Simulation summary

Gd1 Ge2 Mn1 O7 (space group No. 67) | PBE+U | net magnetic moment 1.00 μB/atom
Sr3VRhO6 (space group R-3c) | r²SCAN | largest spin moment on one atom 1.850 μB